crystal, symmetry, system, theory, cell parameter a [Å], c-axis length [Å], volumetric mass density [g/cm^3], average nearest-neighbor distance ⟨dNN⟩ [Å], minimum distance from Li to its nearest neighbors [Å], longest center-to-vertex distance in the Li coordination polyhedron [Å]
LiBSe₂, "I4̄2d, tetragonal", -1.5% [001] uniaxial strain, hybrid DFT (HSE06), 5.680, 8.673, 4.170, 2.184, 2.539, 2.539